Simulation summary

With PBEsol, we obtain for an AgBi2S3Cl(010) slab (P21/m, #11) (t_film = 9.9 Å) a calculated minimum direct band gap of 1.190 eV. Calculations on a SrAg2Te2(10-11) slab (P-3m1, #164) (t_film = 10.6 Å) with HSE06 yield a calculated minimum direct band gap of 1.961 eV. Calculations on the (11-20) surface of SrCuP (P-6m2) (6.1 Å film) with PBEsol yield a calculated minimum direct band gap of 0.271 eV. With EV93, we obtain for the (10-10) surface of Cd5ZnSe6 (P31m) (6.4 Å film) a calculated minimum direct band gap of 2.021 eV.